Task: estimate the DFT-PBE result for AlGa2As2Sb in P1.
Answer: excess enthalpy over a mechanical mixture of Imm2 Ga₃As₂Sb and Imm2 Al₃As₂Sb 4.559 meV/atom